First-principles data

3C-CSi in #216, substitutional cobalt impurity at the silicon site (Co_{Si}), lowest-energy structure taken separately for each charge by HSE06 (remark: the spin is unsure; not checked against measurements) → lowest principal value of the elastic dipole (positive if it expands the crystal) (charge -1, Fermi level at the valence band top) 4.8 eV, middle principal value of the elastic dipole (positive if it expands the crystal) (charge -1, Fermi level at the valence band top) 4.8 eV, highest principal value of the elastic dipole (positive if it expands the crystal) (charge -1, Fermi level at the valence band top) 6.9 eV
monoclinic HfO2, carbon–magnesium defect pair (C_{O}–Mg_{Hf}), lowest-energy structure taken separately for each charge by r2SCAN (remark: the supercell may bias an open shell's anisotropy; not checked against measurements) → lowest principal value of the elastic dipole (positive if it expands the crystal) (charge +1, Fermi level at the valence band top) -7.4 eV, middle principal value of the elastic dipole (positive if it expands the crystal) (charge +1, Fermi level at the valence band top) -5.1 eV, highest principal value of the elastic dipole (positive if it expands the crystal) (charge +1, Fermi level at the valence band top) 7.6 eV
alpha-quartz O2Si, hydrogen–oxygen defect pair (H_{i}–O_{i}), lowest-energy structure taken separately for each charge by r2SCAN (remark: not checked against measurements) → lowest principal value of the elastic dipole (positive if it expands the crystal) (charge -1, Fermi level at the valence band top) 2.2 eV, middle principal value of the elastic dipole (positive if it expands the crystal) (charge -1, Fermi level at the valence band top) 6.1 eV, highest principal value of the elastic dipole (positive if it expands the crystal) (charge -1, Fermi level at the valence band top) 8.1 eV
wurtzite GaN in P63mc, Au on Ga's site, in its lowest form at each charge by DD-r²SCAN (remark: not checked against measurements) → lowest principal value of the elastic dipole (positive if it expands the crystal) (charge 0) 7.2 eV, middle principal value of the elastic dipole (positive if it expands the crystal) (charge 0) 7.8 eV, highest principal value of the elastic dipole (positive if it expands the crystal) (charge 0) 15.3 eV
corundum (Al2O3), scandium–vacancy defect pair (Sc_{Al}–Va_{Al}), in the lowest-energy configuration along its migration path by HSE06 (remark: a rival form or path lies close; not checked against measurements) → lowest principal value of the elastic dipole (positive if it expands the crystal) (charge -3, Fermi level at the valence band top) 3.8 eV, middle principal value of the elastic dipole (positive if it expands the crystal) (charge -3, Fermi level at the valence band top) 32.8 eV, highest principal value of the elastic dipole (positive if it expands the crystal) (charge -3, Fermi level at the valence band top) 32.8 eV
monoclinic Ga2O3, nitrogen–vacancy defect pair (N_{O}–Va_{O}), lowest-energy structure taken separately for each charge by HSE06 (remark: not checked against measurements) → lowest principal value of the elastic dipole (positive if it expands the crystal) (charge -1, Fermi level at the valence band top) -6.6 eV, middle principal value of the elastic dipole (positive if it expands the crystal) (charge -1, Fermi level at the valence band top) 2.2 eV, highest principal value of the elastic dipole (positive if it expands the crystal) (charge -1, Fermi level at the valence band top) 5.6 eV
β-N4Si3, indium at an interstitial site (In_{i}), in the lowest-energy configuration along its migration path by HSE06 (remark: not checked against measurements) → lowest principal value of the elastic dipole (positive if it expands the crystal) (charge +1, Fermi level at the valence band top) -0.5 eV, middle principal value of the elastic dipole (positive if it expands the crystal) (charge +1, Fermi level at the valence band top) 17.3 eV, highest principal value of the elastic dipole (positive if it expands the crystal) (charge +1, Fermi level at the valence band top) 17.3 eV
HfZrO4 in Pc, Cr on Hf's site, an ordered alloy, in its lowest form at each charge by DD-r²SCAN (remark: the supercell may bias an open shell's anisotropy; not checked against measurements) → lowest principal value of the elastic dipole (positive if it expands the crystal) (charge 0) -8.5 eV, middle principal value of the elastic dipole (positive if it expands the crystal) (charge 0) -6.7 eV, highest principal value of the elastic dipole (positive if it expands the crystal) (charge 0) 2.4 eV
hafnon (HfO4Si), substitutional manganese impurity at the hafnium site (Mn_{Hf}), lowest-energy structure taken separately for each charge by DD-r²SCAN (remark: the supercell may bias an open shell's anisotropy; not checked against measurements) → lowest principal value of the elastic dipole (positive if it expands the crystal) (charge -2, Fermi level at the valence band top) 7.5 eV, middle principal value of the elastic dipole (positive if it expands the crystal) (charge -2, Fermi level at the valence band top) 7.5 eV, highest principal value of the elastic dipole (positive if it expands the crystal) (charge -2, Fermi level at the valence band top) 12.7 eV
Si-I, germanium–nitrogen defect pair (Ge_{Si}–N_{Si}), lowest-energy structure taken separately for each charge by DD-r²SCAN → lowest principal value of the elastic dipole (positive if it expands the crystal) (charge -1, Fermi level at the valence band top) -19.3 eV, middle principal value of the elastic dipole (positive if it expands the crystal) (charge -1, Fermi level at the valence band top) -19.3 eV, highest principal value of the elastic dipole (positive if it expands the crystal) (charge -1, Fermi level at the valence band top) 2.0 eV
MgO in Fm-3m, interstitial H, in its lowest form at each charge by HSE06 (remark: not checked against measurements) → lowest principal value of the elastic dipole (positive if it expands the crystal) (charge +1, Fermi level at the valence band top) 1.4 eV, middle principal value of the elastic dipole (positive if it expands the crystal) (charge +1, Fermi level at the valence band top) 6.8 eV, highest principal value of the elastic dipole (positive if it expands the crystal) (charge +1, Fermi level at the valence band top) 6.8 eV
wurtzite AlN in #186, substitutional zirconium impurity at the aluminum site (Zr_{Al}), lowest-energy structure taken separately for each charge by DD-r²SCAN (remark: not checked against measurements) → lowest principal value of the elastic dipole (positive if it expands the crystal) (charge 0) 8.1 eV, middle principal value of the elastic dipole (positive if it expands the crystal) (charge 0) 14.8 eV, highest principal value of the elastic dipole (positive if it expands the crystal) (charge 0) 18.4 eV